With r²SCAN, we obtain for cubic WH2 in No. 225 a superconducting gap variation over the Fermi surface (r2SCAN) of 34 %, a ξ_clean of 32 nm, a r2SCAN London penetration depth λ_L in the clean limit of 37 nm, a λ⟨ω²⟩ (r2SCAN) of 1697 meV² and an α²F-weighted log-average phonon energy from r2SCAN of 12.0 meV.